Compound; Symmetry; System; Theory; Total magnetization of the cell [μ_B]; Largest single-site spin moment (m_max) [μ_B]
AlIn5P6; No. 115; neutral point defect In_P (site 3 of 3), 24-atom cell; r2SCAN+D4; 0.000; 0.000